According to a mean-field microkinetic model on r2SCAN+rVV10//rev-vdW-DF2 (worse than guessing on published processes), thermal ALD of Mo on Mo(111) from MoO2Cl2, then N2H4 (doses: 10 Pa for 2 s then 100 Pa for 10 s, with 5 s purges) (remark: this model missed its lab check; saturation is unsure, as dense layers rebuild the surface; no growth of Mo, with solid MoN favoured; that may be false, as this functional puts deposition too far uphill) has a net growth per cycle of molybdenum at a deposition temperature of 100 °C of 0.00 atoms/nm² and a net growth per cycle of molybdenum at a deposition temperature of 200 °C of 0.00 atoms/nm².
At the a mean-field microkinetic model on optB88-vdW//rev-vdW-DF2 (worse than guessing on published processes) level, thermal ALD of Mo3Si on Si-terminated Mo3Si(110) from MoH2Cp2, then SiH3N(CH3)2 (doses: 10 Pa for 2 s then 100 Pa for 10 s, with 5 s purges) (remark: this model missed its lab check; growth from the precursor alone may be false; the model has no sink for the precursor's carbon, so any that stays limits growth; no growth of Mo3Si, with solid C favoured; that may be false, as this functional puts deposition too far uphill) shows a net growth per cycle of molybdenum at a deposition temperature of 200 °C of 0.00 atoms/nm², a net growth per cycle of silicon at a deposition temperature of 200 °C of 0.00 atoms/nm², a net growth per cycle of molybdenum at a deposition temperature of 300 °C of 0.00 atoms/nm², a net growth per cycle of silicon at a deposition temperature of 300 °C of 0.00 atoms/nm², a net growth per cycle of molybdenum at a deposition temperature of 400 °C of 0.0098 atoms/nm² and a net growth per cycle of silicon at a deposition temperature of 400 °C of 0.019 atoms/nm².
At the a mean-field microkinetic model on optB88-vdW//rev-vdW-DF2 (worse than guessing on published processes) level, MoO₂Cl₂/Si₂Cl₆/H₂ thermal ALD of MoSi₂ (dosed in that order) on Si-terminated t-MoSi₂(112) (t = tetragonal) (doses: 10 Pa for 2 s then 100 Pa for 10 s then 100 Pa for 10 s, with 5 s purges) (remark: this model missed its lab check; some by-products' volatility is assumed; saturation is unsure, as dense layers rebuild the surface; no growth of MoSi2, with solid SiO2 favoured; that may be false, as this functional puts deposition too far uphill; not yet steady) shows a net growth per cycle of molybdenum at a deposition temperature of 300 °C of 0.00 atoms/nm² and a net growth per cycle of silicon at a deposition temperature of 300 °C of -0.0095 atoms/nm².